Calculated properties

a free-standing (100) film of 7 cation layers cut from antipolar orthorhombic (Pbca) Hf0.5Zr0.5O2, indexed on a 10.0 × 5.2 × 5.1 Å cell, Hf and Zr in alternate planes, bare
functional: PBEsol on r2SCAN+rVV10 geometries
remark: not checked against measurements
surface energy γ (mean of both faces): 1.93 J/m2
energy measured from that of the bulk P21/c monoclinic structure: 498.4 meV per cation
parent bulk phase energy with the monoclinic (P21/c) bulk set to zero: 40.9 meV per cation
magnitude of the vacuum-level step across the film: 0.17 eV